DFT results

Within MACE-MPA-0 (machine-learned potential), BaEu5Ca2Mg4 (I4/mmm) (remark: doubtful: the cell and its end members may not have kept one structure) is found to have a ΔH_mix relative to Ba3CaMg2 (P4/mmm) and Eu3CaMg2 (P4/mmm) of 13.71 meV per atom.

Ba2EuCaMg2 (I4/mmm) was studied in GGA-PBEsol (remark: not the ground state), where its ΔH_mix relative to Ba3CaMg2 (P4/mmm) and Eu3CaMg2 (P4/mmm) equals 19.09 meV per atom, its polycrystalline Poisson's ratio ν (Hill average) equals 0.263, its longitudinal sound velocity v_l (polycrystalline) equals 2.752 km s⁻¹, its transverse wave speed c_T in a polycrystalline solid equals 1.561 km s⁻¹ and its Debye temperature from elastic wave velocities equals 151.7 K.